First-principles data

At the r2SCAN level, the 197Au Mössbauer spectrum of RhAuAl₂ (space group Amm2) shows a ΔEQ(Au) of 1.49 mm/s, a main component Vzz of the EFG tensor at Au of 12.8 ×10²¹ V/m² and a (Vxx − Vyy)/Vzz at the Au site of 0.78.